{"compound": "tetragonal SrSnO₃", "space_group": "I4/mcm", "method": "r2SCAN", "electron density-of-states effective mass [m_0]": 0.30, "electron effective mass in the lightest direction [m_0]": 0.28, "effective electron mass mn* in the direction of largest mass [m_0]": 0.32, "splitting between the lowest and next conduction bands at the conduction band minimum [eV]": 3.56, "m*_DOS,h [m_0]": 8.76, "hole effective mass in the lightest direction [m_0]": 1.26}
{"compound": "La6 Pb1 Tl1", "space_group": "Fm-3m", "method": "r2SCAN", "largest atomic magnetic moment [Bohr magnetons]": 0.21, "Js [T]": 0.08, "absolute spin polarisation at the Fermi level [%]": 1, "E(lowest non-FM order) − E(FM) [meV per magnetic atom]": 6}
{"compound": "C15 ZrMo₂", "method": "r2SCAN", "r2SCAN resistivity of a square wire of width 8 nm at room temperature [micro-ohm cm]": 28.9}
{"compound": "Hf1 Te3", "space_group": "C2/m", "method": "r²SCAN, for the best-conducting or the mean polarisation", "lowest plasmon energy ħω_p (highest-conductivity or averaged polarization) [eV]": 17.88}
{"compound": "CdSeO4", "space_group": "Pmn21", "method": "HSE06", "calculated smallest valence-to-conduction band separation at the same k-point [eV]": 4.35}
{"compound": "LaPtGa3", "space_group": "I4mm", "method": "r2SCAN", "volume per atom [Å³/atom]": 20}
{"compound": "Mo1 O4 Zn1", "space_group": "I-4", "system": "NM calculation", "method": "r2SCAN", "theoretical density [g cm⁻³]": 2.50, "atomisation energy per atom [eV/atom]": 5.02, "lab value": "Mo1 O4 Zn1 (P-1): density = 4.34 g/cm³"}
{"compound": "Ca1 Cs2 O7 Ta2", "space_group": "R-3m", "method": "a calculation of effective masses (r²SCAN on HSE06's structure, without spin-orbit coupling)", "mean hole effective mass mh* [m_0]": 7.21, "electron density-of-states effective mass [m_0]": 0.59, "electron effective mass in the lightest direction [m_0]": 0.46, "effective electron mass mn* in the direction of largest mass [m_0]": 0.68, "splitting between the lowest and next conduction bands at the conduction band minimum [eV]": 1.23, "m*_DOS,h [m_0]": 7.77}